Computed values

reaction Rh(cyclo[CH2CH2CHCHCH2CHCHCH])(Cp)* → Rh(Cp)* + cyclo[CH2CH2CHCHCH2CHCHCH]* on Rh(111) by rev-vdW-DF2 (remark: close to its periodic image, so may depend on the cell's size; DFT didn't follow the whole path; the saddle is mainly another motion than the bond's breaking) => Rh–C distance in the transition state, breaking bond 3.06 Å, TS imaginary mode frequency with a frozen slab (absolute value) 48 cm⁻¹, net adsorbate charge at the transition state from Bader analysis -0.35 e, ΔZPE‡ (forward) -0.03 eV